cubic strontium titanium oxide (#221) by GGA-PBE -> Voigt-Reuss-Hill Poisson ratio ν$_{VRH}$ 0.236, longitudinal acoustic velocity (polycrystalline average) 7.949 km/s, isotropic aggregate V$_S$ 4.673 km/s, Debye temperature derived from elastic moduli 669.0 K [measured: Poisson's ratio 0.23, longitudinal speed of sound 8.03 km/s (perovskite, isotropic aggregate), transverse speed of sound 4.77 km/s (perovskite, isotropic aggregate value), Debye temperature 490 K]
half-Heusler TiPtGe by GGA-PBE -> Voigt-Reuss-Hill Poisson ratio ν$_{VRH}$ 0.328, longitudinal acoustic velocity (polycrystalline average) 4.872 km/s, isotropic aggregate V$_S$ 2.465 km/s, Debye temperature derived from elastic moduli 314.4 K
zinc-blende boron monophosphide by AM05 -> Voigt-Reuss-Hill Poisson ratio ν$_{VRH}$ 0.136, empirically predicted hardness H$_V$ 23.86 GPa, longitudinal acoustic velocity (polycrystalline average) 11.29 km/s, isotropic aggregate V$_S$ 7.325 km/s, Debye temperature derived from elastic moduli 1051 K [measured: Poisson's ratio 0.19, Vickers hardness 33 GPa (indentation), Debye temperature 985 K]
vacancy-ordered double perovskite cesium hexachlorotungstate(IV) by GGA-PBEsol -> Voigt-Reuss-Hill Poisson ratio ν$_{VRH}$ 0.274, longitudinal acoustic velocity (polycrystalline average) 2.409 km/s, isotropic aggregate V$_S$ 1.344 km/s, Debye temperature derived from elastic moduli 146.0 K